Simulation summary

According to PET-OMAD-S (machine-learned potential), Cu2Ni3Sn2 [Cm] ((100) in-plane biaxial strain of -1.2%) has a strain-induced change in total energy of 0.903 meV per atom and a half-trace of the in-plane stress tensor (compression negative) of -0.795 GPa.

At the PET-OMat-S (machine-learned potential) level, rocksalt ScN (+3.38% shear, axes [110] and [001]) shows a strain-induced change in total energy of 6.645 meV per atom and a shearing stress (τ) of 5.472 GPa.

According to r²SCAN, ordered PbSn4Se2.5Te2.5 [Cm] ((001) in-plane biaxial strain of -2.4%) has a strain-induced change in total energy of 6.391 meV per atom and a half-trace of the in-plane stress tensor (compression negative) of -1.448 GPa.

According to PBEsol+D3(BJ), Na2LiF3 [P-3m1] ((0001) in-plane biaxial strain of +1%) has a strain-induced change in total energy of 0.773 meV per atom and a half-trace of the in-plane stress tensor (compression negative) of 1.192 GPa.

According to SCAN, 3C-SiC [F-43m] (-1% biaxial strain in the (001) plane) has a strain-induced change in total energy of 3.138 meV per atom and a half-trace of the in-plane stress tensor (compression negative) of -4.777 GPa.

At the SevenNet-0 (machine-learned potential) level, CoPdNi [P3m1] (-2% biaxial strain in the (11-20) plane) shows a strain-induced change in total energy of 10.17 meV per atom and a half-trace of the in-plane stress tensor (compression negative) of -6.396 GPa.

According to PBEsol, Li8PbO6 [R-3] (-1% biaxial strain in the (11-20) plane) has a strain-induced change in total energy of 1.227 meV per atom and a half-trace of the in-plane stress tensor (compression negative) of -1.704 GPa.

According to rigid-ion Morse (force field), cubic SrTiO3 [Pm-3m] (+1% uniaxial strain along [001]) has a strain-induced change in total energy of 0.624 meV per atom and a σ (uniaxial, tension positive) of 1.641 GPa.

According to SevenNet-l3i5 (machine-learned potential), Hf3P2S3 [P-62m] (+2.4% uniaxial strain along [11-20]) has a strain-induced change in total energy of 5.469 meV per atom and a σ (uniaxial, tension positive) of 3.768 GPa.

At the PET-OMat-S+D3(BJ) (machine-learned potential) level, ordered Sn0.5Si0.25Ge0.25O2 [Pmmm] ((001) in-plane biaxial strain of -1%) shows a strain-induced change in total energy of 3.887 meV per atom and a half-trace of the in-plane stress tensor (compression negative) of -5.985 GPa.

At the MACE-MPA-0 (machine-learned potential) level, Co2PdNi [R-3m] ((0001) in-plane biaxial strain of -2%) shows a strain-induced change in total energy of 12.97 meV per atom and a half-trace of the in-plane stress tensor (compression negative) of -8.859 GPa.

According to MACE-MPA-0 (machine-learned potential), Fe2GaO4 [Imma] ((001) in-plane biaxial strain of +2.4%) has a strain-induced change in total energy of 5.045 meV per atom and a half-trace of the in-plane stress tensor (compression negative) of 2.947 GPa.

At the PBE level, Ba2Sn [Pnma] (+4.5% uniaxial strain along [001]) shows a strain-induced change in total energy of 7.866 meV per atom and a σ (uniaxial, tension positive) of 1.267 GPa.

At the PET-OMAD-S (machine-learned potential) level, monoclinic WO3 [P2_1/c] (+2.4% shear, axes [010] and [100]) (remark: doubtful: the cells may differ in a second way, such as a distortion that only some of them made, so their differences needn't come from the stated change) shows a strain-induced change in total energy of 3.508 meV per atom and a shearing stress (τ) of 1.415 GPa.

At the r²SCAN level, scheelite-type CaMoO4 [I4_1/a] ((001) in-plane biaxial strain of -0.5%) shows a strain-induced change in total energy of 0.371 meV per atom and a half-trace of the in-plane stress tensor (compression negative) of -0.924 GPa.

At the LDA level, half-Heusler ZrNiSn [F-43m] ((001) in-plane biaxial strain of +2%) shows a strain-induced change in total energy of 13.34 meV per atom and a half-trace of the in-plane stress tensor (compression negative) of 5.720 GPa.

According to PET-OMat-S (machine-learned potential), ZrVWC2 [R3m] ((0001) in-plane biaxial strain of +1.2%) has a strain-induced change in total energy of 4.031 meV per atom and a half-trace of the in-plane stress tensor (compression negative) of 4.569 GPa.

According to PBE, zircon-type LaVO4 ((100) in-plane biaxial strain of +1%) has a strain-induced change in total energy of 2.284 meV per atom and a half-trace of the in-plane stress tensor (compression negative) of 2.460 GPa.

According to PBE, IrCoGeSi [P2_1] ((001)-plane biaxial strain: +3%, cell clamped out of plane) has a strain-induced change in total energy of 19.74 meV per atom and a half-trace of the in-plane stress tensor (compression negative) of 6.341 GPa.

According to MEAM (force field), CoMn [R-3m] (+1.2% shear, axes [11-20] and [0001]) has a strain-induced change in total energy of 0.273 meV per atom and a shearing stress (τ) of 0.632 GPa.

According to PBE, K2PtC2 [P-3m1] (uniaxial [11-20] strain of +1%) has a strain-induced change in total energy of 0.208 meV per atom and a σ (uniaxial, tension positive) of 0.266 GPa.

At the MACE-MPA-0 (machine-learned potential) level, anti-NiAs-type NbN (uniaxial [0001] strain of +1%) shows a strain-induced change in total energy of 1.459 meV per atom and a σ (uniaxial, tension positive) of 4.323 GPa.

At the PET-OMat-S (machine-learned potential) level, La2CoNi7Zn2 [P-6m2] ((0001)-plane biaxial strain: +3%, cell clamped out of plane) shows a strain-induced change in total energy of 20.77 meV per atom and a half-trace of the in-plane stress tensor (compression negative) of 6.916 GPa.

At the r²SCAN level, an isolated sheet of MoTe2 (uniaxially strained in-plane by +1.5%, normal to a shortest lattice vector) shows a strain-induced change in total energy of 2.061 meV per atom and a σ2D (uniaxial, tensile positive) of 1.183 N/m.

According to PBE+D3(BJ), SnSSe [P2/m] (uniaxial [001] strain of +3%) has a strain-induced change in total energy of 6.408 meV per atom and a σ (uniaxial, tension positive) of 2.811 GPa.

At the PBEsol level, Ge7Si5 [Cm] (-2.4% biaxial strain in the (001) plane) (remark: doubtful) shows a strain-induced change in total energy of 13.37 meV per atom.

At the SevenNet-0 (machine-learned potential) level, BaSrIn2O5 [Cc] (uniaxial [100] strain of +0.5%) shows a strain-induced change in total energy of 0.114 meV per atom and a σ (uniaxial, tension positive) of 0.439 GPa.

According to PBE+D3(BJ)-ATM, cubic GaN ((001) in-plane biaxial strain of -2.4%) has a strain-induced change in total energy of 11.07 meV per atom and a half-trace of the in-plane stress tensor (compression negative) of -6.578 GPa.

At the PBEsol level, GaSb ((001) in-plane biaxial strain of +4.5%) shows a strain-induced change in total energy of 26.14 meV per atom and a half-trace of the in-plane stress tensor (compression negative) of 3.197 GPa.

At the PBE+D3 level, NaCl (uniaxial [111] strain of +1.5%) shows a strain-induced change in total energy of 0.471 meV per atom and a σ (uniaxial, tension positive) of 0.487 GPa.

At the MEAM (force field) level, Fe2Co3Ni3 [P-4m2] (+1.5% shear, axes [110] and [001]) shows a strain-induced change in total energy of 0.793 meV per atom and a shearing stress (τ) of 1.500 GPa.

At the Stillinger-Weber (force field) level, wurtzite ZnS [P63mc] (+1.6% uniaxial strain along [11-20]) shows a strain-induced change in total energy of 0.928 meV per atom and a σ (uniaxial, tension positive) of 0.970 GPa.